Simulation summary

| compound | theory | remark | electronic dielectric constant | static dielectric constant |
|---|---|---|---|---|
| glassy B0.34Y0.3Si0.19Al0.17O1.478N0.078 | r²SCAN+rVV10 | a learned potential made the glass | 3.00 | 9.40 |
| glassy Si0.82B0.18O1.273N0.424 | r²SCAN+rVV10 | a learned potential made the glass; the cells have voids | 2.58 | 4.83 |
| glassy 37.9Al2O3·48.3HfO2·13.8SiO2 | r²SCAN+rVV10 | a learned potential made the glass | 3.39 | 12.2 |
| glassy Si0.83Ca0.17O1.696N0.089 | r²SCAN+rVV10 | a learned potential made the glass | 2.39 | 5.50 |
| glassy 91.9SiO2·8.1P2O5 | r²SCAN+rVV10 | a learned potential made the glass; the cells have voids | 2.19 | 4.05 |
| glassy Hf0.57La0.43O0.911N0.583 | r²SCAN+rVV10 | a learned potential made the glass | 5.47 | 25.7 |
| glassy 72.4Al2O3·27.6SiO2 | r²SCAN+rVV10 | a learned potential made the glass | 2.68 | 8.00 |
| glassy Hf0.79Y0.21O1.676N0.146 | r²SCAN+rVV10 | a learned potential made the glass | 4.53 | 21.8 |
| glassy 53.3HfO2·24.4TiO2·11.1La2O3·11.1BaO | r²SCAN+rVV10 | a learned potential made the glass | 4.22 | 21.0 |
| glassy Ge29Si24Te31Se16 | r²SCAN+rVV10 | a learned potential made the glass | 12.6 | 17.8 |
| amorphous Al56Zr39Hf5 oxide | r²SCAN+rVV10 | a learned potential made the glass | 3.64 | 13.9 |
| glassy 28.7La2O3·52.9SiO2·18.4Al2O3 | r²SCAN+rVV10 | a learned potential made the glass | 3.15 | 12.6 |
| glassy 80.2SiO2·16.8B2O3·3P2O5 | r²SCAN+rVV10 | a learned potential made the glass | 2.14 | 3.75 |
| glassy Ge43Te21Se36 | r²SCAN+rVV10 | a learned potential made the glass | 12.4 | 25.8 |
| glassy Ge29As21Te42Se8 | r²SCAN+rVV10 | a learned potential made the glass | 14.1 | 20.9 |
| amorphous Hf72Si19Zr9 oxynitride with 50% N | r²SCAN+rVV10 | a learned potential made the glass | 5.55 | 22.3 |